Calculated properties

Sc in place of one Si atom 0.5 Å below the Si-terminated tetragonal MoSi2(112) surface, Sc relaxes off the site / RPBE on rescaled rev-vdW-DF2 geometries (remark: the same calculation in rev-vdW-DF2 missed its lab check on pure metals) / substitution energy E_sub (Sc on the Si site, elemental solid reference states) -0.77 eV / E_seg (vs. equivalent site 4.4 Å deep, negative when this site is preferred) -1.75 eV
interstitial O2 in amorphous In-Zn-O (In:Zn = 1:1), at a site beside a void where it rests at charge 0 as a triplet O2 molecule, with O bonded to Zn at 2.30 Å, In at 2.46 Å, and O bonded to Zn at 2.47 Å, Fermi level at the conduction band minimum, against O2 gas / DFT-r2SCAN (remark: a learned potential made the glass; not checked against measurements, and a related check on crystals missed; without dispersion; one site in one model; includes a lasting rearrangement of the glass) / defect formation energy, q = -2 0.48 eV
solid Gd(thd)3(C7H10N2) (C7H10N2 has SMILES CN(C)c1ccncc1), molecular crystal, P21 symmetry, 2 formula units per primitive cell, putative structure isotypic with the Tb analogue / r2SCAN-D4//rev-vdW-DF2 (remark: the same calculation in rev-vdW-DF2 missed its lab check on differences between like compounds) / static energy of sublimation ΔE_sub, phonons and molecular vibrations excluded 188.7 kJ mol⁻¹ / ΔH_subl at 298 K (est., static energy less 2RT) 183.7 kJ mol⁻¹ / D4 term of the sublimation energy excluding zero-point and thermal effects 143.1 kJ mol⁻¹
pre-reaction complex for the gas-phase abstraction reaction RhH(CO)4 + Br → Rh(CO)4 + HBr, spin doublet / ωB97X-D3(BJ) / S − S(separated reactants) at 298 K and 1 bar -93.5 J/(mol K) / length of the extra rhodium-bromine bond connecting the two reaction partners 2.65 angstrom / Mayer bond order of the extra rhodium–bromine bond connecting the two reactant fragments 0.72 / q_Hirshfeld (first reactant fragment) 0.40 e / total spin population on the atoms of the first reactant 0.78
ligand redistribution NiCl2(g) + GeH4(g) → NiHCl(g) + GeH3Cl(g) / transition-state theory with Eckart tunneling on PW6B95-D3(BJ)//ωB97X-D3(BJ) (remark: not checked against measurements) / log10 of the bimolecular rate constant in cm³/(molecule·s) at 100 °C (high-pressure limit) -21.1 / log10 of the bimolecular rate constant in cm³/(molecule·s) at 200 °C (high-pressure limit) -19.1 / log10 of the bimolecular rate constant in cm³/(molecule·s) at 300 °C (high-pressure limit) -17.8 / log10 of the bimolecular rate constant in cm³/(molecule·s) at 400 °C (high-pressure limit) -16.8
thermal ALD of Cu on Cu(111) from [Cu(Me-amd)]2, then NH3, then H2, doses: 10 Pa for 2 s then 100 Pa for 10 s then 100 Pa for 10 s, with 5 s purges, Me-amd: N,N'-dimethylacetamidinate / a mean-field microkinetic model on r2SCAN+rVV10//rev-vdW-DF2 (worse than guessing on published processes) (remark: this model missed its lab check; the precursor already loosens a ligand as it lands; the model has no sink for the precursor's carbon, so any that stays limits growth; no sign that the precursor is stable) / upper temperature limit of the ALD window (scanned from 50 to 400 °C) 75 °C
β-gallium sesquioxide, defect pair of an indium atom occupying a gallium lattice site and an oxygen self-interstitial, charge -1, spin 1/2, on the Ga site with 6 O at a mean 2.00 Å, about C1 symmetry, nucleus: O with 3 Ga at 1.80 to 1.97 Å, 4.54 Å from the atom with the most spin / DFT-HSE06 (remark: this charge is never the stable one) / ¹⁷O A-tensor eigenvalue of smallest magnitude -5.19 MHz / ¹⁷O A-tensor eigenvalue of intermediate magnitude -5.30 MHz / ¹⁷O A-tensor eigenvalue of largest magnitude -13.6 MHz / A_iso^core(¹⁷O) 2.11 MHz
clean (110) surface of tungsten, surface W atom (bonded to 10 W, and to 2 Cl of the adsorbate; 0.1 Å above the adsorbate-free surface's top heavy atom) beside reacted InCl3 (split into In (on W) and 3 × Cl (on W)), surface concentration Γ = 0.88 nm⁻² / r2SCAN ΔSCF on r2SCAN+rVV10 geometries (remark: its lab check passed, but had no case like this; other products may be lower) / BE(W 4f7/2) relative to the Fermi edge with single-line experimental calibration 31.38 eV / W 4f7/2 binding energy shift relative to the substrate peak -0.01 eV / initial-state term of ΔEB(W 4f7/2) relative to the substrate line 0.22 eV / final-state (screening) contribution to the W 4f7/2 binding energy shift from the substrate line -0.23 eV
MgZnSe2 (space group P-4m2, #115), beryllium atom occupying a zinc lattice site, ordered alloy / DFT-HSE06 / only stable charge state q 0.00 e
fluorinated monoclinic ZrO2(-111), with 18.0 F per nm², ligand transfer F* + AlCl(CH3)2 → Cl* + AlF(CH3)2, which hands Cl to a top Zr atom (originally bonded to 5 F and 3 O; already with 2 Cl in place of as many F), 1.33 nm² cell / ωB97M-V//r2SCAN+rVV10 (remark: not checked against measurements; the starting surface has a lower form; the surface is metastable, as it has a lower form) / energy of the most stable bound configuration located relative to reactants at infinite separation -1.92 eV
β-trisilicon tetranitride, defect pair of an interstitial oxygen atom and an interstitial oxygen atom, μ_tot(q = -1) = 1 μB, μ_tot(q = -2) = 0 μB / DFT-r2SCAN (remark: such barriers missed their lab check, and real ones can be far lower) / classical activation energy for electron capture at charge -1, from the CC diagram 0.83 eV
indium gallium zinc oxide (space group P2/m, #10), defect pair of a magnesium atom occupying a zinc lattice site and a tungsten atom occupying an indium lattice site, Ga and Zn ordered in rows, charge +1, spin 1, on the In site with 6 O at a mean 2.19 Å, about C1 symmetry, nucleus: In with 6 O at 2.14 to 2.23 Å, 3.34 Å from the atom with the most spin / r2SCAN on HSE06 geometries (remark: sensitive to the k-mesh) / ¹¹⁵In nuclear quadrupole coupling constant 146 MHz / N↑ − N↓ in the atom's Voronoi cell 0.021 electrons
tetragonal PbTiO3 (space group P4mm), Mn on Ti's site, with the pure elements as reservoirs / r2SCAN with HSE06 band edges (remark: not checked against measurements) / formation energy (EF = Eg/2) 4.42 eV / ground-state defect charge for EF − EV = Eg/2 -1 e
reaction Al(C2H5)(Cp)* → Al(C2H5)* + (Cp)* on Al/Cu-terminated θ-CuAl2(101) / r2SCAN+rVV10//rev-vdW-DF2 (remark: this method puts whole depositions too far uphill) / reaction energy for separately adsorbed reactants and products -0.16 eV
aluminium nitride, vanadium atom occupying an aluminum lattice site, charge 0, spin 1, about C3v symmetry, nucleus: Al with 4 N at 1.88 to 1.90 Å, 3.12 Å from the atom with the most spin, mean of 3 alike / r2SCAN on HSE06 geometries / ²⁷Al quadrupolar coupling constant 1.88 MHz / N↑ − N↓ in the atom's Voronoi cell 0.006 electrons
Al2O3(0001) (α phase, hydroxylated, terminal OH: 5.1 nm⁻², bridging OH: 5.1 nm⁻²), surface Al atom (bonded to 3 O, and to F of the adsorbate; 1.7 Å below the adsorbate-free surface's top heavy atom) beside reacted HF (split into F (on Al) and H2O (with OH from the slab, with no bond to the surface)), surface concentration Γ = 0.73 nm⁻² / HSE06 ΔSCF on r2SCAN+rVV10 geometries (remark: its lab check passed, but had no case like this; its calibration, in a metal, may not carry over; other products may be lower) / EB(Al 2p3/2) (adsorbate-free surface E_vac = 0, calibrated to one experimental line) 79.97 eV